formula  symmetry  case  method  remark  result
Rh(MeCp)(chd) adsorbed on Rh(211) precovered with 7.3 CO per nm²  -  1.78 nm² cell, chd: 1,3-cyclohexadiene  r2SCAN+rVV10//rev-vdW-DF2  the same calculation in rev-vdW-DF2 missed its lab check on clean surfaces; an adsorbate's ring lies on the surface, and has nearly left its metal; the slab's lower magnetic state isn't used  weakening of adsorption relative to the clean surface (positive if weaker) 0.79 eV
magnesium at the coincidence-lattice interface of iridium (111) with the (0001) face of β-phase Si3N4  -  area per solute 1.60 nm², supercell with 25:3 surface cells, rotation angle 30°, in-plane strains in Si3N4 of 3.2% and 3.2%  DFT (r2SCAN)  this method missed its lab check; an idealized interface, with no sites tried inside the Si3N4; the fracture surfaces are metastable  change in ideal work of separation per segregant atom, Rice-Wang thermodynamic model, segregant on the Ir fracture surface (negative if embrittling) 0.81 eV; W_sep(segregated) − W_sep(clean), solute on the Ir free surface 0.08 J m⁻²
cubic C (carbon)  Fd-3m, No. 227  substitutional B atom neighboring a substitutional O atom (B_{C}–O_{C}), charge-state-specific ground-state geometry  DD-r2SCAN  -  relaxation volume in charge state 0 3.8 Å³; min. slope of formation energy vs. (001) biaxial tensile strain across orientational variants of the defect, charge 0 -214 meV/%; maximum dE_f/dε over defect orientations for biaxial tensile strain in the (001) plane, charge state 0 -167 meV/%; lowest slope of formation energy vs. tensile strain among defect orientations, uniaxial stress along [110], charge 0 -193 meV/%; rate of change of the formation energy with uniaxial-stress tensile strain along [110], q = 0, highest value over orientations -19 meV/%
breaking of the Si-N bond by F⁻(aq) in silicon nitride modeled as the cluster SiF3-NHSiH3  -  6 additional explicit water molecules, 1 M etchant, associative mechanism  ωB97M-V/SMD//B3LYP-D4  this method missed its lab check  relative Gibbs energy of the pre-reactive complex (25 °C, separated reactants as zero) 9.4 kJ mol⁻¹; G_rel of the 1st TS (forming Si–F bond, 25 °C, zero at separated reactants) 20.8 kJ mol⁻¹; ΔG for forming the first intermediate, an adduct, from the separate reactants at 25 °C -36.0 kJ mol⁻¹; relative free energy of TS2 at 25 °C (Si-O bond formation, separated reactants taken as zero) -10.6 kJ mol⁻¹; Gibbs free energy of the second intermediate (adduct) relative to the separated reactants at 25 °C -12.2 kJ mol⁻¹; G_rel of the 3rd TS (H transfer, T = 25 °C, zero at separated reactants) -0.4 kJ mol⁻¹
gaseous Zn(OH)(dmap)  -  name: (1-dimethylamino-2-propoxo)(hydroxo)zinc  G0W0@ωB97X-D3(BJ)//ωB97X-D3(BJ)  not checked against measurements  ionisation energy of occupied level 8, counted from the highest, degenerate levels grouped 13.5 eV; ionisation energy of occupied level 9, counted from the highest, degenerate levels grouped 13.9 eV; ionisation energy of occupied level 10, counted from the highest, degenerate levels grouped 14.1 eV; ionisation energy of occupied level 11, counted from the highest, degenerate levels grouped 14.4 eV; ionisation energy of occupied level 12, counted from the highest, degenerate levels grouped 14.7 eV; ionisation energy of occupied level 13, counted from the highest, degenerate levels grouped 14.8 eV
the reaction Si3H8* → SiH3SiH2* + SiH3* on Si-terminated tetragonal WSi2(112) precovered with 12.9 O per nm²  -  1.24 nm² cell  RPBE//rev-vdW-DF2  the surface itself rearranges; the layer rearranges into a higher form than its reference, and a lower one may exist; may include a further rebuilding of the surface; a lower path may have been missed; no saddle, and the path may rise further  maximum energy along the proposed path relative to the separately adsorbed products 2.38 eV; highest energy on the proposed pathway, relative to the vapour-phase reactant 3.15 eV
Al3Sc  Pm-3m  L12 structure, under a constant hydrostatic pressure of 8 GPa, in tension along [100], other stresses relaxed, stress and strain counted from the hydrostatic state  DFT (r2SCAN)  past the first instability in r2SCAN  minimum eigenvalue of the acoustic tensor at 17.5% tensile strain 7.2 GPa; minimum eigenvalue of the acoustic tensor at 20% tensile strain 11.3 GPa; minimum eigenvalue of the acoustic tensor at 22.5% tensile strain 11.3 GPa; minimum eigenvalue of the acoustic tensor at 25% tensile strain -0.1 GPa
near-interface Ga dangling bond with three N back-bonds at SiO2 on both polar faces of GaN  -  0.7 Å into the GaN from interface 1, the Ga face, (0001), of GaN against SiO2, total charge 0, reaction: among the atoms of Ga-H + NH3, a step that breaks Ga-H and N-H and forms Ga-N and H-H  r2SCAN + transition-state theory with a kT/h prefactor  one path at one site in one model; a more direct path may be much lower; not checked against measurements  log10(k_f/s⁻¹) with zero-point energy correction at 125 °C -5.5; log10(k_f/s⁻¹) with zero-point energy correction at 400 °C 2.2; log10(k_reverse [s⁻¹]) at 125 °C, incl. ZPE 8.4; log10(k_reverse [s⁻¹]) at 400 °C, incl. ZPE 10.5
beta-Ga2O3  C2/m  Mg on Ga's site next to interstitial Ga, charge +1, spin 1/2, on the Ga site with 6 O at a mean 2.00 Å, about C1 symmetry, nucleus: O with 3 Ga at 1.82 to 1.84 Å, 1.82 Å from the atom with the most spin  hybrid DFT (HSE06)  this charge is never the stable one  principal component of A(¹⁷O) with the smallest absolute value -80.3 MHz; principal component of A(¹⁷O) with the second-largest magnitude -80.4 MHz; principal component of A(¹⁷O) with the largest absolute value -104 MHz; core contribution to the ¹⁷O Fermi contact term 4.82 MHz
otherwise adsorbate-free Si(001)-2×1 at +3.0% in-plane strain  -  reaction SiH3* → SiH2* + H* (decomposition of an adsorbed fragment; the group's H moves to a surface Si atom that is two bonds from its site) at the two atoms of one dimer (Si-SiH3 and Si-H), periodic surface cell, 2.51 nm²  RPBE//r2SCAN+rVV10  r2SCAN+rVV10 missed its lab check on barriers; a bare dimer is flat rather than buckled in some state; a spin crossing wasn't calculated; its electronic state is in doubt; on this stretched face a flat dimer may be lower  barrier for the reverse reaction 0.41 eV
initially bare Cu(110), then modified (added Br: 5.6 per nm²)  -  recoil ejection of Br from the surface, kick along the outward normal to the Br atom, which has 2 Br-Cu bonds to the surface and is outermost, 0.72 nm² cell at 0 K  PBEsol on r2SCAN geometries  the same calculation in r2SCAN missed its lab check on differences between elements' cohesive energies  energy to remove a neutral Br atom to infinity without relaxation 3.48 eV
α-quartz silicon dioxide  P3221, No. 154  C replacing O neighboring the Li interstitial (C_{O}–Li_{i}), spin state with total moment 1 μB for defect charge +2 and 2 μB for defect charge +1, metastable form of the defect at charge +1  HISS  one charge is never the lowest (negative U); the pair isn't bound at some charges; from an extrapolated curve; such values missed their lab check  E_rel (q = +1, from the q = +2 geometry) 3.82 eV
gaseous GaMe2(CH2Ph)  -  name: (benzyl)dimethylgallium  G0W0@ωB97X-D3(BJ)//ωB97X-D3(BJ)  not checked against measurements  ionisation energy of occupied level 20, counted from the highest, degenerate levels grouped 25.2 eV; ionisation energy of occupied level 21, counted from the highest, degenerate levels grouped 25.3 eV; ionisation energy of occupied level 22, counted from the highest, degenerate levels grouped 26.3 eV
wurtzite aluminium nitride  P63mc, No. 186  Ca replacing Al neighboring a vacancy on the N sublattice (Ca_{Al}–V_{N}), charge 0, atom: Ca with 4 N at 2.20 to 2.89 Å, part of the defect  PBEsol ΔSCF on r2SCAN geometries  such values missed their lab check, which had only other elements  Ca 2p XPS chemical shift vs. Ca on the Al site (q = -1) 0.97 eV
zinc-blende SiGe  F-43m, No. 216  Co replacing Si (Co_{Si}), an ordered alloy, charge 0, spin 1/2, about C3v symmetry, nucleus: Si with 4 Ge at 2.40 to 2.41 Å, 3.89 Å from the atom with the most spin, mean of 6 alike  PBEsol on HSE06 geometries  another electronic state than HSE06's; may be spin-contaminated; the isotropic part lacks core polarization  ²⁹Si Fermi contact term 2.12 MHz; anisotropic ²⁹Si hyperfine constant b (A∥ = a + 2b) 0.53 MHz
SiH3N(CH3)2* → SiH2N(CH3)2* + H* on CoSi2(111), Si-terminated, 3.6 CO nm⁻² precoverage  -  cell cross-section 1.12 nm^2  RPBE//rev-vdW-DF2  the clean surface was searched harder than the layer; the clean surface's value is doubtful  ΔE_a,app (covered − clean), with gas-phase reference states 0.39 eV
adsorbate-free monoclinic ZrO2(001) surface  -  ordered monolayer of the carboxylic acid C9H18O2 (R-COOH → RCOO* + H*, R = octyl, H* on a surface anion), packing density 3.73 molecules/nm², 1 per supercell  BEEF-vdW on rev-vdW-DF2 geometries  not checked against measurements; the surface may rebuild to a lower form; includes a rearrangement of the surface  reaction energy per molecule relative to the uncoated surface and gas-phase molecules (negative = favorable) -2.10 eV
Y at the Σ3 (112)[1-10] symmetric tilt grain boundary of bcc Mo  -  area per solute atom of 0.73 nm²  RPBE  only its sign in r2SCAN was checked against measurements  Rice-Wang embrittlement energy per solute atom, signed negative for embrittlers and positive for cohesion enhancers, solute at its lowest-energy site on either fracture surface -2.56 eV
reaction Ti(CH3CH(CH3)O)2* → Ti(CH3CH(CH3)O)* + CH3CH(CH3)O* on Si/Ti-terminated C54-TiSi2(131) (axes a < b < c)  -  -  r2SCAN+rVV10//rev-vdW-DF2  the same calculation in rev-vdW-DF2 missed its lab check  forward activation barrier from the adsorbed reactant 1.72 eV
vertically stacked bilayer of ZrSSe over SnS2 (ZrSSe ordered Se-Zr-S from below) in AbC BcA stacking  -  stacking listed bottom to top, anions in uppercase, layers strained to a common in-plane lattice constant  optB86b-vdW  not checked against measurements  valence band maximum with respect to the top-surface vacuum level -5.899 eV; vacuum-aligned CBM (top-side vacuum reference) -5.426 eV
parallel bilayer of H-WTe2 on ZrS2 in AbC BcB stacking  -  stacking listed bottom to top, anions in uppercase, layers strained to a common in-plane lattice constant  DFT (LDA)  not checked against measurements; rough, as the gap is nearly or fully closed  valence band maximum with respect to the top-surface vacuum level -5.049 eV; vacuum-aligned CBM (top-side vacuum reference) -5.125 eV
monoclinic (P21/c) ZrO2 with Al on 6.25% of the cation sites and Cl on 3.12% of the anion sites  -  stress-free, one quasi-random Zr30Al2O62Cl2 cell  DFT-PBEsol  not checked against measurements  energy referenced to the polar Pca21 structure -45.7 meV per formula unit
2H-tungsten disulphide  -  N replacing S neighboring Ta replacing W (N_{S}–Ta_{W}), 2H polytype, at the measured lattice, charge -1, Cs symmetry, local vibrational mode: the 4th highest of 4, mostly of atoms other than the defect's N, in a phonon gap  DFT (r2SCAN)  its lab check passed, but had no case like this  harmonic wavenumber 197 cm⁻¹
five-coordinate site of GaF3(01-12)  -  ligand transfer F* + BCl3 → Cl* + BFCl2, which hands Cl to a top Ga atom (originally bonded to 5 F; already with 1 Cl in place of as many F), 2.01 nm^2 surface supercell  r2SCAN+rVV10  this method missed its lab check on barriers; other bonds change too  E_a from an intermediate 0.32 eV; ΔE_TS (relative to the separated reactants) -0.99 eV; backward barrier from an intermediate 0.26 eV